First-principles data

orthorhombic AuKS (Cmcm) by r²SCAN → formation enthalpy -0.89 eV/atom
Mg2SnSiN4 (I-4) by PBE+D3 (remark: doubtful: it includes the strain energy of another functional's geometry) → formation enthalpy -0.92 eV/atom